Simulation summary

We ran r²SCAN on the (102) surface of Cu2InAlTe4 [I-4] and found that its specific surface energy is 0.4 J m-2.
We ran r²SCAN on HoRu3C [Pm-3m, No. 221] and found that its cell volume per atom is 14 A^3/atom.